Computed values

Within HSE06 on r2SCAN geometries, an O atom (bonded to 2 Ga and 1 Zn; 2.92 Å from the defect) at an O vacancy holding one H (charge -1; as H on metal; the missing O was bonded to 1 Ga and 2 Zn; nearest metals Ga at 1.8 Å, Zn at 2.0 Å, Zn at 2.7 Å, Ga at 3.0 Å and Ga at 3.3 Å) in amorphous InGaZnO4 quenched at 3 K/ps (remark: such values missed their lab check; a learned potential made the glass; metals trap two of the electrons, and in HSE06 such forms are almost never as stable as charge +1; includes a lasting rearrangement of the glass) is found to have a C_Q(¹⁷O) of 5.84 MHz.

Within PBEsol (partly with r2SCAN force constants) + T-matrix and Boltzmann transport, interstitial Cu (Cu_{i}) in 4H-SiC (4H, q = +1, without phonon-carrier scattering, isotropic average) (remark: the same calculation in r2SCAN missed its lab check on dopants that give free carriers; the defect's scattering is probably a little low; from a small supercell, whose images affect the defect strongly) is found to have a phonon thermal conductivity at 300 K and a defect density of 1 × 10¹⁷ cm⁻³ of 422 W/(m K), a lattice thermal conductivity at 300 K for a defect concentration of 1 × 10¹⁸ cm⁻³ of 397 W/(m K), a lattice heat conductivity for 1 × 10¹⁹ defects per cubic centimeter at 300 K of 311 W/(m K) and a lattice thermal conductivity at 300 K for a defect concentration of 1 × 10²⁰ cm⁻³ of 173 W/(m K).

The reaction OH(surface) + HBr(g) → Br(surface) + H2O(g) on Br-substituted a-HfO2, 3.3 of the initial 6.7 OH per nm² exchanged for Br (1.20 nm² supercell) was studied in r2SCAN+rVV10 (remark: not checked against measurements; a rebuilt layer, which a real surface needn't reach; one patch of a glass that a learned potential made), where its mean differential reaction energy over the range from zero to this coverage equals -0.47 eV and its mean reaction energy between 1.7 nm⁻² and this coverage equals -0.33 eV.

Within r2SCAN+rVV10, perovskite SrTiO3 with 2 Y for Ti and 1 O vacancy in 4 formula units (lowest arrangement found, stress-free, space group Pm) (remark: not checked against measurements) is found to have a largest O displacement magnitude u_max from ideal positions of 0.57 angstrom.